Task: estimate the DFT-r2SCAN result for a potassium interstitial in tetragonal perovskite lead(II) titanate.
Answer: K–O nearest-neighbour bond length for charge +1 2.41 angstrom